Calculations on Y incorporated on the Zr sublattice complexed with Ti incorporated on the Hf sublattice (Y_Zr–Ti_Hf) in ZrHfO4 (Pc) (polar orthorhombic phase, Hf and Zr in alternate (001) planes, charge 0, spin 1/2, about C1 symmetry, nucleus: Zr with 7 O at 1.98 to 2.29 Å, 3.15 Å from the atom with the most spin) with r2SCAN on HSE06 geometries (remark: hardly checked against measurements for such a metal; a lower, rearranged state exists; the isotropic part lacks core polarization; in a test radical the isotropic part was over 25% off the all-electron value) yield an axial ⁹¹Zr hyperfine coupling b (A∥ = a + 2b) of -0.29 MHz.
With DD-PBE0 on HSE06 geometries, we obtain for Si on Zr's site next to Y on Zr's site in monoclinic ZrO2 (P21/c) (charge 0, spin 1/2, about C1 symmetry, nucleus: Zr with 7 O at 2.05 to 2.27 Å, 2.27 Å from the atom with the most spin) (remark: a lower, rearranged state exists; the isotropic part lacks core polarization) an axial ⁹¹Zr hyperfine coupling b (A∥ = a + 2b) of 0.39 MHz.